| Crystal | Symmetry | Case | Functional | DOS near EF (about ±0.2 eV) [states/eV per atom] |
|---|---|---|---|---|
| monoclinic Co3 Mo1 Nb1 Ru3 | Pm | - | DFT-r2SCAN | 0.761 |
| GeGaSbTe4 | - | sheet | DFT-PBEsol | 0.323 |